DFT results

In₃P₂As (C2), V_P⁰ (site 1 of 3), supercell size: 36 atoms / HSE06 hybrid DFT / calculated width of the largest electronic gap close to E_F: 0.601 eV
Y₂TaPt₉ (P4/mmm), V_Pt⁰ (site 2 of 4), supercell size: 24 atoms / r²SCAN+SOC / DOS within ~0.4 eV of E_F: 0.374 states/eV per atom
KZrTe₂ (R3m), (112̄0) surface plane, thickness t = 6.1 Å / r2SCAN meta-GGA / surface energy γ: 0.31 J/m2
Sr₂Ca₂Bi₂S (I4/mmm), (100) surface plane, thickness t = 5.2 Å / PET-MAD-S 1.6 (machine-learned potential) / surface energy γ: 0.50 J/m2